Q: What does r²SCAN ΔSCF on r²SCAN+rVV10 geometries give for a surface Hf atom (bonded to 6 O, and to N of the adsorbate; 0.9 Å below the adsorbate-free surface's top heavy atom) beside the adsorbed product of the step SiH2(NEt2)2 → SiH2(NEt2)* + NEt2* on clean m-HfO2(-111) (coverage 0.76 × 10¹⁴ cm⁻²) (remark: its lab check passed, but had no case like this; its calibration, in a metal, may not carry over; the product may have lower forms; less sure for a transition metal in a compound)?
A: The E_B(Hf 4f7/2) (adsorbate-free surface E_vac = 0, calibrated to one experimental line) is 21.88 eV.

Q: What does rev-vdW-DF2 with HSE06 band edges give for the point defect Ag_{i} in cubic ordered AlSb0.125As0.875 [F-43m] (ordered compound, μ_i set to the pure elements) (remark: a lower state may be missing; not checked against measurements)?
A: The defect formation energy at mid-gap is 1.64 eV and the q minimizing the formation energy E_f(q) at E_F = E_g/2 above the VBM is 1 e.

Q: What does ωB97M-V/SMD//B3LYP-D4 give for the aqueous cleavage of the Si-N bond of Si(OH)3-NH2 (a cluster model of silicon nitride) by NH3 (3 further explicit waters, etchant at 1 mol/L, associative path) (remark: this method missed its lab check; the change with temperature is unreliable; ωB97M-V's Si-N barriers are far below those from measured etch rates)?
A: The Gibbs free energy of activation ΔG‡ at 80 °C for the greatest climb from the reactants or any previously reached minimum is 61.7 kJ/mol and the log₁₀(k_TST/s⁻¹) per bond (80 °C, [etchant] = 1 M) is 3.7.

Task: estimate the DFT (PBEsol) result for the band of the symmetric C-H stretch of CH3 bonded to Al (one mode per cell) at the reacting site before the step Cl* + AlMe2* → AlMe2Cl (earlier: AlMe2Cl monomer dissociates at its bond to Cl) on bare (111)-oriented Rh (in-plane cell area of 1.0 nm²) (remark: not checked against measurements).
Answer: IR band intensity per simulation cell (electric field along the surface normal) 2.1 km/mol